Simulation summary

crystal & system & method & remark & result \\
\hline
clean (110)-oriented InP surface & C atom (in C6H18HfN3; bonded to 3 H and N; one of 6 alike) of the adsorbed product of the step Hf(NMe2)4 → Hf(NMe2)3* + NMe2*, adsorption density 0.68 nm⁻² & HSE06 ΔSCF on r²SCAN+rVV10 geometries & not checked against measurements; the product may have lower forms & core-level C 1s binding-energy shift (relative to C bonded to 3 H and N in gaseous Hf(NMe2)4) -0.09 eV \\
α-cristobalite SiO$_{2}$(101) surface with 4.9 single silanol groups per nm² & O atom (in C6H19HfInN3O2; bonded to Hf and In; accepting an H bond from O) of the adsorbed product of the step In-O-H* + Hf(NMe2)4 → In-O-Hf(NMe2)3* + HNMe2 (earlier: InMe3 binds at O-H and loses Me as CH4, then H2O replaces the grafted group's Me with OH, releasing CH4 (twice)), adsorption density 0.61 nm⁻² & r²SCAN ΔSCF on r²SCAN+rVV10 geometries & not checked against measurements; the product may have lower forms & core-level O 1s binding-energy shift (relative to O bonded to 2 H in gaseous H2O) -3.86 eV; initial-state part of the O 1s shift (relative to O bonded to 2 H in gaseous H2O) 0.07 eV; final-state (screening) part of the O 1s shift (relative to O bonded to 2 H in gaseous H2O) -3.93 eV \\
the aqueous oxidation of the Ge-H bond of Ge(SiH3)3-H (a cluster model of SiGe) by peracetic acid & 3 further explicit waters, etchant at 1 mol/L, one-step oxidation & ωB97M-V/SMD//B3LYP-D4 & this method missed its lab check & Gibbs energy of the reactant complex relative to the separated reactants (25 °C) 24.2 kJ/mol; Gibbs energy of the product complex relative to the separated reactants (25 °C) -329.7 kJ/mol \\
CH$_{3}$NH$_{2}$(a) → CH$_{2}$NH$_{2}$(a) + H(a) on the Al-terminated (110) face of Al$_{3}$Ti & - & r²SCAN+rVV10//rev-vdW-DF2 & not checked against measurements & reaction energy (each species adsorbed separately) 0.41 eV \\